Computed values

Crystal, Case, Functional, CQ(⁶⁷Zn) [MHz], Asymmetry parameter of the electric-field-gradient (EFG) tensor, Site spin magnetisation (Voronoi-cell integration) [electrons], net s-electron spin within the atom's projector augmented-wave sphere [electrons], p-orbital spin population in the atom's PAW sphere [electrons], d-orbital spin population in the atom's PAW sphere [electrons]
zincite (zinc oxide), "Mn_Zn center, charge +1, spin 2, about Cs symmetry, nucleus: Zn with 4 O at 1.95 to 2.02 Å, 3.26 Å from the atom with the most spin, mean of 2 alike", HSE06, 10.5, 0.25, 0.005, 0.002, 0.002, 0.001